Calculations on I substituting for S (site 2 of 3) in a sheet of MoVS3Se (16.7% I) with r2SCAN yield an average DOS within approximately ±0.4 eV of the Fermi level of 0.367 states/eV per atom.

Calculations on Cu2ZnGeTe2Se2 (Fmm2) with AM05 yield an average DOS within approximately ±0.4 eV of the Fermi level of 0.168 states/eV per atom.